Simulation summary

Formula & Space group & Theory & Result \\
\hline
monoclinic CdHg₂O₂ & C2/m & hybrid DFT (HSE06) & calculated Eg (direct) 1.63 eV \\
orthorhombic CrSr₂O₄Cl & Pbcm & r2SCAN+U & density 3.90 g/cm3; energy above the convex hull of competing phases -24 meV atom⁻¹ \\